At the PET-OMat-S (machine-learned potential) level, ScGaAlN3 [P3m1] (+1% uniaxial strain along [1-100]) shows an atomic volume of 10.0 Å³ per atom. At the PET-OMAD-S (machine-learned potential) level, ScAlN2 [R-3m] (-2.4% uniaxial strain along [11-20]) shows an atomic volume of 9.6 Å³ per atom.